Computed values

rev-vdW-DF2 gives Sc2Si4O11 (P-1) (under an applied pressure of 3 GPa) (remark: doubtful) a hole conductivity effective mass (directional harmonic mean) of 5.983 m0.
PBEsol+DMFT predicts that the Fe-Pd-Ni compound Fe2Pd2Ni3 (C2/m) has a largest lasting magnetic moment of any d shell in the paramagnetic regime of 2.591 μ_B and a largest equal-time local magnetic moment of any d shell of 2.797 μ_B.
DFT (r2SCAN) predicts that zincblende magnesium telluride has a computed band gap of 3.11 eV. Experimentally, it has a band gap of 3.4 eV (zincblende, direct, low temperature).
GLLB-SC gives Be3Pb3S2Se4 (Cm) (remark: doubtful) an electron effective mass m* of 1.11 m0.